Calculated properties

r2SCAN+rVV10 gives C10H20Cl2CuN4O10 (space group P-1) a carbon 2p occupation number per atom of 2.4, a normalized first moment of the occupied C 2p projected density of states about the VBM of -5.55 eV, an oxygen 2p occupation number per atom of 4.9, a normalized first moment of the occupied O 2p projected density of states about the VBM of -3.74 eV, a chlorine 3p occupation number per atom of 5.0 and a normalized first moment of the occupied Cl 3p projected density of states about the VBM of -3.29 eV.
r2SCAN meta-GGA gives calcium iridium silicide (Ca3IrSi3) (space group Cmcm) a mean Bader effective charge QB of Ca of 1.34 e, a mean Bader effective charge QB of Ir of -1.75 e and a mean Bader effective charge QB of Si of -0.76 e.
r2SCAN meta-GGA predicts that intermetallic SrAgAl (space group Pnma) has a ħω_p (intraband, unscreened) of 3.07 eV, a smallest principal value of unscreened ħω_p of 2.78 eV, a lowest bulk plasmon energy of 9.30 eV, a localized surface plasmon resonance quality factor −ε1/ε2 at 633 nm of 0.23, a solar absorptance αs (opaque) of 37 % and a visible transmittance T_vis at a film thickness of 10 nm of 23 %.
r2SCAN+U gives Mg7FeSi4O16 (space group P-1) a C44 of 67.4 GPa, a C55 of 81.6 GPa, a C66 of 75.9 GPa, a C14 of 0.4 GPa, a C15 of 0.6 GPa and a C16 of 0.7 GPa.
r2SCAN+rVV10 shifted to the HSE06 gap predicts that Cr(C3H6O)2(SCN)2 (space group P-1) has a RI (long-wavelength limit) of 1.77, a high-frequency dielectric constant ε∞ of 3.14, an optical constant n at 589 nm of 1.84, a birefringence in the long-wavelength limit of 0.417, a double refraction for 589 nm light of 0.479 and an E_onset (direct absorption, α = 1/μm) of 2.66 eV.
r2SCAN meta-GGA predicts that intermetallic MgPd15Cu4 (space group P4/mmm) has a ħω_p (intraband, unscreened) of 5.45 eV, a smallest principal value of unscreened ħω_p of 5.13 eV, a localized surface plasmon resonance quality factor −ε1/ε2 at 633 nm of 0.69, a solar absorptance αs (opaque) of 27 %, a visible transmittance T_vis at a film thickness of 10 nm of 24 % and a width of the energy range where the principal components of Re ε differ in sign of 0.00 eV.
r2SCAN+rVV10 predicts that Y5CTe4 (space group I4) has an yttrium 4d occupation number per atom of 2.1, a carbon 2p occupation number per atom of 3.3, an EF-referenced center of mass of the occupied C 2p partial DOS of -2.53 eV, a tellurium 5s occupation number per atom of 1.6, an EF-referenced center of mass of the occupied Te 5s partial DOS of -12.62 eV and a tellurium 5p occupation number per atom of 4.5.
r2SCAN meta-GGA predicts that intermetallic Pr6Fe13Ag (space group I4/mcm) has a net magnetic moment excluding 4f moments of 0.00 μB per formula unit.